Simulation summary

At the r²SCAN+U level, Na3FeO3 [P21/c] shows a maximum local magnetic moment of 3.67 Bohr magnetons, a magnetic polarization J of 0.00 T and a min(E_non-FM) − EFM of -144 meV per magnetic atom. At the DFT-r2SCAN level, Hf₂CoAl₃ intermetallic [No. 194] shows a maximum local magnetic moment of 1.21 Bohr magnetons, a magnetic polarization J of 0.21 T, an unsigned degree of spin polarisation at EF of 68 % and a min(E_non-FM) − EFM of 40 meV per magnetic atom.